Calculated properties

SCAN gives LuTaO4 [I41/amd] a strong optical absorption onset E_onset at 10 μm⁻¹ of 5.827 eV, a reflectance at 589 nm of 12.02 %, a refractive index n (λ = 589 nm) of 2.061, an imaginary part of the refractive index at 589 nm of 0.000, a refractive index n (λ = 193 nm) of 3.136 and an imaginary part of the refractive index at 193 nm of 0.913.

SCAN gives Mo₂CdCaO₈ [I4̄, No. 82] a strong optical absorption onset E_onset at 10 μm⁻¹ of 4.051 eV, a reflectance at 589 nm of 15.97 %, a refractive index n (λ = 589 nm) of 2.331, an imaginary part of the refractive index at 589 nm of 0.000, a refractive index n (λ = 193 nm) of 2.285 and an imaginary part of the refractive index at 193 nm of 0.690.

AM05 gives ZGP [Fdd2, No. 43] a strong optical absorption onset E_onset at 10 μm⁻¹ of 1.973 eV, a reflectance at 589 nm of 43.98 %, a refractive index n (λ = 589 nm) of 4.758, an imaginary part of the refractive index at 589 nm of 0.903, a refractive index n (λ = 193 nm) of 1.384 and an imaginary part of the refractive index at 193 nm of 2.621. As measured, ZnGeP2 (I-42d) has a refractive index of 3.14 (at 2300 nm).

RS-DDH gives strontium stannate [Imma, No. 74] a strong optical absorption onset E_onset at 10 μm⁻¹ of 5.003 eV, a reflectance at 589 nm of 9.379 %, a refractive index n (λ = 589 nm) of 1.883, an imaginary part of the refractive index at 589 nm of 0.000, a refractive index n (λ = 193 nm) of 2.063 and an imaginary part of the refractive index at 193 nm of 0.272.

r2SCAN gives Ag₄SiCO₆ [Pm, No. 6] a strong optical absorption onset E_onset at 10 μm⁻¹ of 2.593 eV, a reflectance at 589 nm of 17.15 %, a refractive index n (λ = 589 nm) of 2.405, an imaginary part of the refractive index at 589 nm of 0.137, a refractive index n (λ = 193 nm) of 1.974 and an imaginary part of the refractive index at 193 nm of 0.896.

PBEsol predicts that HgAg₂SiS₄ [Pmn2₁, No. 31] (-1.5% biaxial strain in the (001) plane) has a strong optical absorption onset E_onset at 10 μm⁻¹ of 2.183 eV, a reflectance at 589 nm of 28.27 %, a refractive index n (λ = 589 nm) of 3.212, an imaginary part of the refractive index at 589 nm of 0.412, a refractive index n (λ = 193 nm) of 1.997 and an imaginary part of the refractive index at 193 nm of 1.695.

r2SCAN+rVV10 gives Hg₂Mg₂Se₃S [Pm, No. 6] a strong optical absorption onset E_onset at 10 μm⁻¹ of 2.208 eV, a reflectance at 589 nm of 23.48 %, a refractive index n (λ = 589 nm) of 2.816, an imaginary part of the refractive index at 589 nm of 0.397, a refractive index n (λ = 193 nm) of 2.284 and an imaginary part of the refractive index at 193 nm of 1.452.

B1WC predicts that TiHfSr₂O₆ [P4/mmm, No. 123] (at 5 GPa) has a strong optical absorption onset E_onset at 10 μm⁻¹ of 4.548 eV, a reflectance at 589 nm of 13.06 %, a refractive index n (λ = 589 nm) of 2.131, an imaginary part of the refractive index at 589 nm of 0.000, a refractive index n (λ = 193 nm) of 1.966 and an imaginary part of the refractive index at 193 nm of 0.588.

r2SCAN+D3(BJ) gives CaH2 [Fm-3m] a strong optical absorption onset E_onset at 10 μm⁻¹ of 3.859 eV, a reflectance at 589 nm of 11.36 %, a refractive index n (λ = 589 nm) of 2.017, an imaginary part of the refractive index at 589 nm of 0.000, a refractive index n (λ = 193 nm) of 1.581 and an imaginary part of the refractive index at 193 nm of 0.696.

TASK gives double perovskite strontium aluminum tantalate a strong optical absorption onset E_onset at 10 μm⁻¹ of 5.441 eV, a reflectance at 589 nm of 10.44 %, a refractive index n (λ = 589 nm) of 1.955, an imaginary part of the refractive index at 589 nm of 0.000, a refractive index n (λ = 193 nm) of 2.019 and an imaginary part of the refractive index at 193 nm of 1.474.

r2SCAN gives Mg₄S₂SeTe [P4/mmm, No. 123] a strong optical absorption onset E_onset at 10 μm⁻¹ of 4.156 eV, a reflectance at 589 nm of 19.46 %, a refractive index n (λ = 589 nm) of 2.579, an imaginary part of the refractive index at 589 nm of 0.000, a refractive index n (λ = 193 nm) of 2.295 and an imaginary part of the refractive index at 193 nm of 2.345.

TASK predicts that CaAg₂SiS₄ [Pmn2₁, No. 31] has a strong optical absorption onset E_onset at 10 μm⁻¹ of 4.302 eV, a reflectance at 589 nm of 14.36 %, a refractive index n (λ = 589 nm) of 2.220, an imaginary part of the refractive index at 589 nm of 0.000, a refractive index n (λ = 193 nm) of 2.169 and an imaginary part of the refractive index at 193 nm of 1.156.

r2SCAN predicts that AgCd2GaO4 [C2] has a strong optical absorption onset E_onset at 10 μm⁻¹ of 2.377 eV, a reflectance at 589 nm of 13.39 %, a refractive index n (λ = 589 nm) of 2.039, an imaginary part of the refractive index at 589 nm of 0.425, a refractive index n (λ = 193 nm) of 1.856 and an imaginary part of the refractive index at 193 nm of 0.632.

HSE06 predicts that GaAl₆ScN₈ [P3m1, No. 156] (+3.6% uniaxial strain along [0001]) has a strong optical absorption onset E_onset at 10 μm⁻¹ of 4.945 eV, a reflectance at 589 nm of 13.10 %, a refractive index n (λ = 589 nm) of 2.134, an imaginary part of the refractive index at 589 nm of 0.000, a refractive index n (λ = 193 nm) of 2.542 and an imaginary part of the refractive index at 193 nm of 0.535.

CAM-B3LYP gives chalcopyrite magnesium silicon arsenide [I4̄2d, No. 122] (+1.5% shear strain between [100] and [001]) a strong optical absorption onset E_onset at 10 μm⁻¹ of 5.443 eV, a reflectance at 589 nm of 18.60 %, a refractive index n (λ = 589 nm) of 2.517, an imaginary part of the refractive index at 589 nm of 0.000, a refractive index n (λ = 193 nm) of 3.471 and an imaginary part of the refractive index at 193 nm of 1.584.

rev-vdW-DF2 predicts that zirconium triselenide [P2₁/m, No. 11] (+2% biaxial strain in the (001) plane) has a strong optical absorption onset E_onset at 10 μm⁻¹ of 1.404 eV, a reflectance at 589 nm of 35.72 %, a refractive index n (λ = 589 nm) of 3.715, an imaginary part of the refractive index at 589 nm of 0.941, a refractive index n (λ = 193 nm) of 1.101 and an imaginary part of the refractive index at 193 nm of 1.964.

HSE06 gives AgInTe2 [P21] a strong optical absorption onset E_onset at 10 μm⁻¹ of 1.785 eV, a reflectance at 589 nm of 30.11 %, a refractive index n (λ = 589 nm) of 3.316, an imaginary part of the refractive index at 589 nm of 0.593, a refractive index n (λ = 193 nm) of 1.665 and an imaginary part of the refractive index at 193 nm of 2.148. In experiments on AgInTe2 (chalcopyrite, I-42d), the refractive index is 3.4.

SCAN gives Ga₂ZnS₂TeSe [P1, No. 1] a strong optical absorption onset E_onset at 10 μm⁻¹ of 2.729 eV, a reflectance at 589 nm of 25.83 %, a refractive index n (λ = 589 nm) of 3.063, an imaginary part of the refractive index at 589 nm of 0.101, a refractive index n (λ = 193 nm) of 2.131 and an imaginary part of the refractive index at 193 nm of 2.147.

r2SCAN50 gives AgNCO [Pm, No. 6] a strong optical absorption onset E_onset at 10 μm⁻¹ of 6.343 eV, a reflectance at 589 nm of 10.11 %, a refractive index n (λ = 589 nm) of 1.932, an imaginary part of the refractive index at 589 nm of 0.000, a refractive index n (λ = 193 nm) of 2.583 and an imaginary part of the refractive index at 193 nm of 0.196.

TASK gives orthorhombic silicon disulfide [Ibam, No. 72] a strong optical absorption onset E_onset at 10 μm⁻¹ of 5.600 eV, a reflectance at 589 nm of 10.45 %, a refractive index n (λ = 589 nm) of 1.956, an imaginary part of the refractive index at 589 nm of 0.000, a refractive index n (λ = 193 nm) of 2.650 and an imaginary part of the refractive index at 193 nm of 0.265.

HSE06 gives Zn₂BaAs₂ [P3̄m1, No. 164] a strong optical absorption onset E_onset at 10 μm⁻¹ of 1.905 eV, a reflectance at 589 nm of 40.80 %, a refractive index n (λ = 589 nm) of 4.298, an imaginary part of the refractive index at 589 nm of 0.986, a refractive index n (λ = 193 nm) of 1.366 and an imaginary part of the refractive index at 193 nm of 2.405.

mTASK gives HfV2WO10 [P4] (at 10 GPa) a strong optical absorption onset E_onset at 10 μm⁻¹ of 3.941 eV, a reflectance at 589 nm of 17.48 %, a refractive index n (λ = 589 nm) of 2.437, an imaginary part of the refractive index at 589 nm of 0.011, a refractive index n (λ = 193 nm) of 2.007 and an imaginary part of the refractive index at 193 nm of 1.253.

TASK gives BiSF [P3m1] a strong optical absorption onset E_onset at 10 μm⁻¹ of 3.492 eV, a reflectance at 589 nm of 21.02 %, a refractive index n (λ = 589 nm) of 2.693, an imaginary part of the refractive index at 589 nm of 0.000, a refractive index n (λ = 193 nm) of 2.389 and an imaginary part of the refractive index at 193 nm of 2.004.

LC-ωPBE gives NaHTe [P4/nmm, No. 129] a strong optical absorption onset E_onset at 10 μm⁻¹ of 9.248 eV, a reflectance at 589 nm of 5.840 %, a refractive index n (λ = 589 nm) of 1.637, an imaginary part of the refractive index at 589 nm of 0.000, a refractive index n (λ = 193 nm) of 1.821 and an imaginary part of the refractive index at 193 nm of 0.000.

HSE06 gives Fr₂TeCl₆ [Fm3̄m, No. 225] (+0.8% biaxial strain in the (110) plane) a strong optical absorption onset E_onset at 10 μm⁻¹ of 3.805 eV, a reflectance at 589 nm of 9.998 %, a refractive index n (λ = 589 nm) of 1.925, an imaginary part of the refractive index at 589 nm of 0.000, a refractive index n (λ = 193 nm) of 2.071 and an imaginary part of the refractive index at 193 nm of 1.419.

HSE06 predicts that scrutinyite-type stannic oxide (-1.5% biaxial strain in the (100) plane) has a strong optical absorption onset E_onset at 10 μm⁻¹ of 5.016 eV, a reflectance at 589 nm of 10.22 %, a refractive index n (λ = 589 nm) of 1.940, an imaginary part of the refractive index at 589 nm of 0.000, a refractive index n (λ = 193 nm) of 2.166 and an imaginary part of the refractive index at 193 nm of 0.353. When unstrained SnO2 (P42/mnm) is measured, the refractive index is 2.09 (at 589 nm).

PBEsol gives Be2Si2BiAs3 [C2] a strong optical absorption onset E_onset at 10 μm⁻¹ of 1.884 eV, a reflectance at 589 nm of 44.56 %, a refractive index n (λ = 589 nm) of 4.827, an imaginary part of the refractive index at 589 nm of 0.935, a refractive index n (λ = 193 nm) of 1.206 and an imaginary part of the refractive index at 193 nm of 2.647.

PBEsol gives AgScS₂O₈ [C2/m, No. 12] a strong optical absorption onset E_onset at 10 μm⁻¹ of 4.561 eV, a reflectance at 589 nm of 8.491 %, a refractive index n (λ = 589 nm) of 1.823, an imaginary part of the refractive index at 589 nm of 0.000, a refractive index n (λ = 193 nm) of 1.935 and an imaginary part of the refractive index at 193 nm of 0.296.

r2SCANh gives BeAg2GeTe3S [P1] a strong optical absorption onset E_onset at 10 μm⁻¹ of 2.038 eV, a reflectance at 589 nm of 38.47 %, a refractive index n (λ = 589 nm) of 4.132, an imaginary part of the refractive index at 589 nm of 0.724, a refractive index n (λ = 193 nm) of 2.085 and an imaginary part of the refractive index at 193 nm of 2.042.

vdW-DF2 gives C6H4N2S4 [P21/c] a strong optical absorption onset E_onset at 10 μm⁻¹ of 0.369 eV, a reflectance at 589 nm of 20.20 %, a refractive index n (λ = 589 nm) of 1.568, an imaginary part of the refractive index at 589 nm of 1.125, a refractive index n (λ = 193 nm) of 1.433 and an imaginary part of the refractive index at 193 nm of 0.460.

HSE06 predicts that Ba2OTe [P4/nmm] (-2% biaxial strain in the (001) plane) has a strong optical absorption onset E_onset at 10 μm⁻¹ of 3.694 eV, a reflectance at 589 nm of 15.59 %, a refractive index n (λ = 589 nm) of 2.305, an imaginary part of the refractive index at 589 nm of 0.000, a refractive index n (λ = 193 nm) of 1.996 and an imaginary part of the refractive index at 193 nm of 1.473.

PBEsol predicts that SbGaO₃ [Pnma, No. 62] (on the lattice of SbInO3) has a strong optical absorption onset E_onset at 10 μm⁻¹ of 2.539 eV, a reflectance at 589 nm of 25.64 %, a refractive index n (λ = 589 nm) of 3.051, an imaginary part of the refractive index at 589 nm of 0.045, a refractive index n (λ = 193 nm) of 2.113 and an imaginary part of the refractive index at 193 nm of 1.797.